crystal  space group  functional  total magnetic moment per atom [μ_B/atom]
LiSr3RuO6  R-3c  r²SCAN  0.00